{"compound": "NbMoGe2", "space_group": "P3m1", "method": "r2SCAN", "average DOS within approximately ±0.2 eV of the Fermi level [states/eV per atom]": 0.530}
{"compound": "Sc3Sb2Te", "space_group": "P-3m1", "method": "PBEsol", "average DOS within approximately ±0.2 eV of the Fermi level [states/eV per atom]": 0.376, "modulus of rigidity (Hill average) [GPa]": 40.15, "polycrystalline Young's modulus (Hill) [GPa]": 101.2, "single-crystal elastic constant C11 [GPa]": 121.0, "single-crystal elastic constant C12 [GPa]": 37.33, "single-crystal elastic constant C13 [GPa]": 52.77}
{"compound": "orthorhombic WIrO4", "space_group": "Cmmm", "method": "TPSS", "average DOS within approximately ±0.2 eV of the Fermi level [states/eV per atom]": 0.252}
{"compound": "Li3Al", "space_group": "Fm-3m", "method": "HSE06", "average DOS within approximately ±0.2 eV of the Fermi level [states/eV per atom]": 0.356, "mean Fermi speed [10⁵ m/s]": 9.393}
{"compound": "hexagonal TaHfInC", "space_group": "P-6m2", "system": "on the lattice of TaNbInC", "method": "HSE06", "average DOS within approximately ±0.2 eV of the Fermi level [states/eV per atom]": 0.244}
{"compound": "Rh3In4", "space_group": "R-3m", "method": "OFR2", "average DOS within approximately ±0.2 eV of the Fermi level [states/eV per atom]": 0.509}
{"compound": "cubic W6SiAs", "space_group": "Pm-3", "method": "HSE06", "average DOS within approximately ±0.2 eV of the Fermi level [states/eV per atom]": 0.397}
{"compound": "monoclinic V2MoTe6", "space_group": "C2/m", "method": "r2SCAN+D3(BJ)", "remark": "doubtful", "average DOS within approximately ±0.2 eV of the Fermi level [states/eV per atom]": 0.332}
{"compound": "monoclinic Zn2ScPd2", "space_group": "C2/m", "method": "WC", "average DOS within approximately ±0.2 eV of the Fermi level [states/eV per atom]": 0.409}
{"compound": "tetragonal Ti2TaLi", "space_group": "P4/mmm", "system": "on the lattice of Ti2TaZn", "method": "PBEsol", "average DOS within approximately ±0.2 eV of the Fermi level [states/eV per atom]": 1.307, "mean Fermi speed [10⁵ m/s]": 2.474, "polarization-averaged intraband plasma energy [eV]": 4.264, "in-plane Drude plasma frequency [eV]": 4.530, "Drude plasma energy ħω_p along the c axis [eV]": 3.674, "direction-averaged resistivity scaling figure of merit (ρ0λ) [10⁻¹⁶ Ω m²]": 8.547}
{"compound": "Rh2PtCoAl4", "space_group": "R-3m", "method": "LDA", "average DOS within approximately ±0.2 eV of the Fermi level [states/eV per atom]": 0.698, "spin polarization around the Fermi energy [%]": 3.36, "largest local magnetic moment (spin contribution) [μ_B]": 0.195}
{"compound": "orthorhombic TaVGe", "space_group": "Imma", "method": "r2SCAN+SOC", "average DOS within approximately ±0.2 eV of the Fermi level [states/eV per atom]": 0.650}
{"compound": "NiAs-type SnCu", "system": "-1.2% biaxial strain in the (10-10) plane", "method": "HSE03", "remark": "doubtful: the k-mesh, or the interpolation on it, may be too coarse", "average DOS within approximately ±0.2 eV of the Fermi level [states/eV per atom]": 0.272, "mean Fermi speed [10⁵ m/s]": 12.95}
{"compound": "tetragonal Dy2ScInO", "space_group": "P4/mmm", "method": "r2SCAN", "remark": "doubtful", "average DOS within approximately ±0.2 eV of the Fermi level [states/eV per atom]": 1.598}
{"compound": "hexagonal MgAg3B", "space_group": "P6_3/mmc", "method": "HSE06", "average DOS within approximately ±0.2 eV of the Fermi level [states/eV per atom]": 0.122}
{"compound": "cubic NbIrCo4", "space_group": "F-43m", "method": "r2SCAN", "average DOS within approximately ±0.2 eV of the Fermi level [states/eV per atom]": 0.882, "spin polarization around the Fermi energy [%]": -58.42, "largest local magnetic moment (spin contribution) [μ_B]": 1.952}